Computed values

formula  case  functional  remark  barrier height measured from the separated reactants [eV]  reverse energy barrier from the product state before desorption [eV]  overall barrier height including desorption, max(Ej − Ei) over all states i and later states j [eV]
SiO2(101) (α-cristobalite, 4.9 single silanols/nm²)  reaction La-O-H* + Zr(NMe2)4 → La-O-Zr(NMe2)3* + HNMe2 (next cycle's ligand exchange; following O-H* + LaCp3 → O-La(C5H5)2* + CpH and then O-La(C5H5)2* + H2O → O-La(C5H5)(OH)* + CpH and then O-La(C5H5)(OH)* + H2O → O-La(OH)2* + CpH; the grafted La is bonded to two O and two OH of the surface), in-plane supercell area of 1.63 nm²  rev-vdW-DF2//r2SCAN+rVV10  r2SCAN+rVV10 missed its lab check on barriers; a barrierless path may exist; a lower path may exist; the starting surface has a lower form  -1.59  1.18  1.03